Calculated properties

- Fe2PtPd3Ir2 [Pmmm, No. 47], in the unit cell of Fe2PtPd3Ni2: PBEsol+DMFT largest long-lived d-shell local moment in the paramagnetic state 2.507 Bohr magnetons, largest instantaneous d-shell magnetic moment 2.766 Bohr magnetons